Crystal & Theory & Remark & Result \\
\hline
hexagonal GaN(10$\bar{1}$0)/hexagonal BeO(0001)A heterojunction & r2SCAN+rVV10 with HSE06 band edges & - & barrier height for holes going from GaN to BeO 1.93 eV; barrier height for electrons going from BeO to GaN -4.47 eV \\
tetragonal CuInTe$_{2}$(110)/cubic CdSe(110) heterojunction & HSE06 hybrid DFT & - & barrier height for holes going from CuInTe$_{2}$ to CdSe 1.17 eV \\
monoclinic LaVO$_{4}$(001)/orthorhombic OsSb$_{2}$(010) heterojunction & r2SCAN+rVV10 with HSE06 band edges & - & barrier height for holes going from LaVO$_{4}$ to OsSb$_{2}$ -3.22 eV; barrier height for electrons going from OsSb$_{2}$ to LaVO$_{4}$ 1.02 eV \\
Fm-3m MgSe(100) on R-3m RbHoS2(10-11) & r2SCAN+rVV10 with HSE06 band edges & 4f levels left out & barrier height for holes going from MgSe to RbHoS$_{2}$ 0.59 eV; barrier height for electrons going from RbHoS$_{2}$ to MgSe -0.03 eV \\
orthorhombic RuSb$_{2}$(010)/tetragonal MgF$_{2}$(110) heterojunction & r2SCAN+rVV10 with HSE06 band edges & - & barrier height for holes going from RuSb$_{2}$ to MgF$_{2}$ 6.23 eV; barrier height for electrons going from MgF$_{2}$ to RuSb$_{2}$ -2.88 eV \\
cubic GaAs(110)/hexagonal GdInO$_{3}$(11$\bar{2}$0) heterojunction & r2SCAN+rVV10 with HSE06 band edges & 4f levels left out & barrier height for holes going from GaAs to GdInO$_{3}$ 2.49 eV; barrier height for electrons going from GdInO$_{3}$ to GaAs 0.26 eV \\
tetragonal CuInTe$_{2}$(001)/cubic AlSb(100) heterojunction, lattice match 2 & r2SCAN+rVV10 with dielectric-dependent hybrid r2SCAN band edges & not checked against measurements & barrier height for holes going from CuInTe$_{2}$ to AlSb 0.50 eV; barrier height for electrons going from AlSb to CuInTe$_{2}$ -0.40 eV \\
F-43m ZnS(110) on P63mc AlN(11-20) & r2SCAN+rVV10 with HSE06 band edges & - & barrier height for holes going from ZnS to AlN 0.69 eV; barrier height for electrons going from AlN to ZnS -1.55 eV \\
orthorhombic K$_{2}$S$_{3}$(100)/rhombohedral CdCl$_{2}$(0001) heterojunction & r2SCAN+rVV10 with HSE06 band edges & - & barrier height for holes going from K$_{2}$S$_{3}$ to CdCl$_{2}$ 3.48 eV; barrier height for electrons going from CdCl$_{2}$ to K$_{2}$S$_{3}$ 0.98 eV \\
Fd-3m ZnAl2O4(110) on Pca21 Bi2MoO6(100) & r2SCAN+rVV10 with HSE06 band edges & - & barrier height for holes going from ZnAl$_{2}$O$_{4}$ to Bi$_{2}$MoO$_{6}$ 0.02 eV; barrier height for electrons going from Bi$_{2}$MoO$_{6}$ to ZnAl$_{2}$O$_{4}$ 3.02 eV \\
tetragonal AlInP$_{2}$(001) [zincblende (100)]/cubic BaS(100) heterojunction & r2SCAN+rVV10 with HSE06 band edges & - & barrier height for holes going from AlInP$_{2}$ to BaS 1.00 eV; barrier height for electrons going from BaS to AlInP$_{2}$ 0.12 eV \\
tetragonal InGaAs$_{2}$(001) [zincblende (100)]/tetragonal ZnGeAs$_{2}$(100) heterojunction, lattice match 3 & HSE06 hybrid DFT & not checked against measurements & barrier height for holes going from InGaAs$_{2}$ to ZnGeAs$_{2}$ -0.03 eV; barrier height for electrons going from ZnGeAs$_{2}$ to InGaAs$_{2}$ -0.49 eV \\
cubic SnF$_{3}$(111)/cubic Cu$_{2}$O(111) heterojunction & r2SCAN+rVV10 with HSE06 band edges & - & barrier height for holes going from SnF$_{3}$ to Cu$_{2}$O -2.35 eV; barrier height for electrons going from Cu$_{2}$O to SnF$_{3}$ -0.34 eV \\
trigonal Si$_{3}$N$_{4}$(10$\bar{1}$0)/orthorhombic RuGa$_{2}$(111) heterojunction & r2SCAN+rVV10 with HSE06 band edges & - & barrier height for holes going from Si$_{3}$N$_{4}$ to RuGa$_{2}$ -2.58 eV; barrier height for electrons going from RuGa$_{2}$ to Si$_{3}$N$_{4}$ 2.97 eV \\
cubic GaAs(100)/cubic RbF(100) heterojunction & r2SCAN+rVV10 with HSE06 band edges & - & barrier height for holes going from GaAs to RbF 5.13 eV; barrier height for electrons going from RbF to GaAs -1.30 eV \\
orthorhombic BaPbO$_{3}$(110)/orthorhombic InGaN$_{2}$(100) [wurtzite (11-20)] heterojunction & r2SCAN+rVV10 with HSE06 band edges & - & barrier height for holes going from BaPbO$_{3}$ to InGaN$_{2}$ -0.42 eV; barrier height for electrons going from InGaN$_{2}$ to BaPbO$_{3}$ -1.50 eV \\
SnSe(010) (Cmcm)/orthorhombic YF$_{3}$(010) heterojunction & r2SCAN+rVV10 with HSE06 band edges & - & barrier height for holes going from SnSe to YF$_{3}$ 6.30 eV; barrier height for electrons going from YF$_{3}$ to SnSe -3.52 eV \\
orthorhombic Sr$_{2}$SnS$_{4}$(010)/orthorhombic SrV$_{2}$O$_{6}$(001) heterojunction & r2SCAN+rVV10 with HSE06 band edges & - & barrier height for holes going from Sr$_{2}$SnS$_{4}$ to SrV$_{2}$O$_{6}$ 2.62 eV; barrier height for electrons going from SrV$_{2}$O$_{6}$ to Sr$_{2}$SnS$_{4}$ 2.00 eV \\
orthorhombic InOF(011)/tetragonal Na$_{2}$HgO$_{2}$(001) heterojunction & r2SCAN+rVV10 with HSE06 band edges & - & barrier height for holes going from InOF to Na$_{2}$HgO$_{2}$ -1.59 eV; barrier height for electrons going from Na$_{2}$HgO$_{2}$ to InOF -1.23 eV \\
F-43m AlAs(110) on P-4m2 AlGaAs2(112) [zincblende (110)], fit 2 & HSE06 hybrid DFT & not checked against measurements & barrier height for holes going from AlAs to AlGaAs$_{2}$ -0.28 eV; barrier height for electrons going from AlGaAs$_{2}$ to AlAs -0.07 eV \\
tetragonal MgGeP$_{2}$(110)/tetragonal AgAlS$_{2}$(110) heterojunction & r2SCAN+rVV10 & not checked against measurements & barrier height for holes going from MgGeP$_{2}$ to AgAlS$_{2}$ 0.65 eV; barrier height for electrons going from AgAlS$_{2}$ to MgGeP$_{2}$ -0.19 eV \\
P-31m CaSb2O6(10-12) on Ia-3 Lu2O3(100) & r2SCAN+rVV10 with HSE06 band edges & - & barrier height for holes going from CaSb$_{2}$O$_{6}$ to Lu$_{2}$O$_{3}$ -0.99 eV; barrier height for electrons going from Lu$_{2}$O$_{3}$ to CaSb$_{2}$O$_{6}$ -1.91 eV \\
orthorhombic MgTe$_{2}$O$_{5}$(010)/rhombohedral InSe(0001) heterojunction & r2SCAN+rVV10 with HSE06 band edges & - & barrier height for holes going from MgTe$_{2}$O$_{5}$ to InSe -0.50 eV; barrier height for electrons going from InSe to MgTe$_{2}$O$_{5}$ 1.65 eV \\
tetragonal AlInAs$_{2}$(100) [zincblende (110)]/tetragonal AlGaAs$_{2}$(100) [zincblende (110)] heterojunction & HSE06 hybrid DFT & not checked against measurements & barrier height for holes going from AlInAs$_{2}$ to AlGaAs$_{2}$ 0.16 eV; barrier height for electrons going from AlGaAs$_{2}$ to AlInAs$_{2}$ -0.19 eV \\